r2SCAN+rVV10 run on RuGa2(111) (Fddd) covered by MgO(100) (Fm-3m) finished: work of separation = 0.702 J/m², shortest distance across = 2.10 Å, interface dipole = -1.73 eV
r2SCAN+rVV10 run on La2Hf2O7(110) (Fd-3m) covered by GaAs(110) (F-43m) finished: work of separation = 0.807 J/m², shortest distance across = 1.92 Å, interface dipole = 1.77 eV
r2SCAN+rVV10 run on LaCuOS(001) (P4/nmm) covered by LiF(100) (Fm-3m) finished: work of separation = 0.540 J/m², shortest distance across = 2.22 Å, interface dipole = -1.06 eV
r2SCAN+rVV10 run on NbC(100) (Fm-3m) covered by LaS(100) (Fm-3m) finished: work of separation = 1.25 J/m², shortest distance across = 2.64 Å, contact potential = -1.76 eV
r2SCAN+rVV10 run on Ba2OTe(001) (P4/nmm) covered by CaF2(110) (Fm-3m) finished: work of separation = 0.366 J/m², shortest distance across = 2.80 Å, interface dipole = -0.544 eV
r2SCAN+rVV10 run on C2/c SrAl4O7(100) on P312 SrGeTeO6(11-20) finished: work of separation = 1.55 J/m², shortest distance across = 1.85 Å, interface dipole = -1.22 eV
r2SCAN+rVV10 run on SnF3(111) (Fm-3m) covered by SnS2(0001) (P-3m1) finished: work of separation = 0.156 J/m², shortest distance across = 3.22 Å, interface dipole = -0.221 eV
r2SCAN+rVV10 run on Li3Sb(110) (Fm-3m) covered by Al(110) (Fm-3m) (remark: this method failed a lab check: work of separation) finished: work of separation = 0.920 J/m²
r2SCAN+rVV10 run on Bi2SiO5(100) (Cmc2_1) covered by Si(100) (Fd-3m) finished: work of separation = 2.67 J/m², shortest distance across = 1.66 Å, interface dipole = 1.51 eV
r2SCAN+rVV10 run on TiH2(112) (I4/mmm) covered by W(110) (Im-3m), lattice match 3 finished: work of separation = 3.17 J/m², shortest distance across = 1.97 Å, contact potential = 1.66 eV
r2SCAN+rVV10 run on R-3m SrSn2As2(0001) on R-3 BaSnF6(11-20) (remark: this method failed a lab check: work of separation) finished: work of separation = 0.207 J/m²
r2SCAN+rVV10 run on V3S(110) (I-42m) covered by HfN(100) (Fm-3m) finished: work of separation = 3.83 J/m², shortest distance across = 2.06 Å, contact potential = -1.39 eV
r2SCAN+rVV10 run on Mo(110)–TaN-terminated TaN(11−21) (ε-TaN structure) interface finished: work of separation = 3.63 J/m², work of adhesion (at most twice the metal's surface energy) = 3.63 J/m², contact angle = 85.6 degrees, spacing = 2.02 Å
r2SCAN+rVV10 run on FeCo(110) (Pm-3m) covered by Ta(110) (Im-3m) finished: work of separation = 5.24 J/m², shortest distance across = 2.60 Å, contact potential = -0.0117 eV
r2SCAN+rVV10 run on LaPd3(111) (Pm-3m) covered by Au(111) (Fm-3m) finished: work of separation = 2.78 J/m², shortest distance across = 2.82 Å, contact potential = 1.48 eV
r2SCAN+rVV10 run on C2/c BiO2(100) on P-31m BaSb2O6(10-11), fit 2 finished: work of separation = 0.377 J/m², shortest distance across = 2.58 Å, interface dipole = -0.257 eV
r2SCAN+rVV10 run on R-3m SrCN2(11-20) on Imma SiB3(010) finished: work of separation = 1.01 J/m², shortest distance across = 1.83 Å, interface dipole = -2.19 eV
r2SCAN+rVV10 run on GaSe(0001) (P6_3/mmc) covered by WS2(0001) (P6_3/mmc) finished: work of separation = 0.251 J/m², shortest distance across = 3.52 Å, interface dipole = 0.0482 eV
r2SCAN+rVV10 run on Fm-3m Ir(110) on Cmcm Pd3S(001) finished: work of separation = 3.94 J/m², shortest distance across = 2.64 Å, contact potential = 0.828 eV
r2SCAN+rVV10 run on ZnSe(110) (F-43m) covered by RbF(100) (Fm-3m), lattice match 2 finished: work of separation = 0.172 J/m², shortest distance across = 3.39 Å, interface dipole = -0.268 eV
r2SCAN+rVV10 run on Ta(110)–Al2O3(01−12) (corundum structure) interface (remark: this method failed a lab check: a work of adhesion's change between two substrates) finished: work of separation = 2.04 J/m², work of adhesion (at most twice the metal's surface energy) = 2.04 J/m², contact angle = 107 degrees
r2SCAN+rVV10 run on LuVO4(100) (I4_1/amd) covered by SnO2(110) (P4_2/mnm) finished: work of separation = 1.34 J/m², shortest distance across = 1.80 Å, interface dipole = 0.783 eV
r2SCAN+rVV10 run on CaF2(110) (Fm-3m) covered by LiF(100) (Fm-3m), lattice match 2 finished: work of separation = 0.633 J/m², shortest distance across = 2.01 Å, interface dipole = 0.478 eV
r2SCAN+rVV10 run on AgAlSe2(101) (I-42d) covered by CdSnAs2(100) (I-42d) finished: work of separation = 0.547 J/m², shortest distance across = 2.41 Å, interface dipole = -0.826 eV
r2SCAN+rVV10 run on bilayer PbBi2Te4 (remark: this method failed a lab check: work of separation) finished: work of separation = 0.303 J/m²
r2SCAN+rVV10 run on Cmc21 BaMgF4(010) on Fm-3m HfO2(110) finished: work of separation = 0.960 J/m², shortest distance across = 2.20 Å, interface dipole = -0.292 eV
r2SCAN+rVV10 run on Os(0001) on HfN(001) (rock salt structure) finished: work of separation = 4.05 J/m², work of adhesion (at most twice the metal's surface energy) = 4.05 J/m², contact angle = 83.6 degrees, spacing = 2.48 Å
r2SCAN+rVV10 run on Sr3Sn2O7(100) (Cmcm) covered by BaTiO3(100) (P4mm) finished: work of separation = 2.94 J/m², shortest distance across = 1.92 Å, interface dipole = 2.43 eV
r2SCAN+rVV10 run on Ba2ZnAs2(010) (Ibam) covered by Na2S(110) (Fm-3m) finished: work of separation = 0.448 J/m², shortest distance across = 3.06 Å, interface dipole = -0.0405 eV
r2SCAN+rVV10 run on NbPd3(001) (I4/mmm) covered by Cr3C(001) (Pnma) finished: work of separation = 5.27 J/m², shortest distance across = 2.39 Å, contact potential = -0.313 eV
r2SCAN+rVV10 run on ZnO(11-20) (P6_3mc) covered by AlGaN2(100) (Pmc2_1) [wurtzite (11-20)], lattice match 2 finished: work of separation = 4.00 J/m², shortest distance across = 1.83 Å, interface dipole = 0.0963 eV
r2SCAN+rVV10 run on SnS2(0001) (P-3m1) covered by SnO2(100) (P4_2/mnm) finished: work of separation = 0.303 J/m², shortest distance across = 3.02 Å, interface dipole = 0.329 eV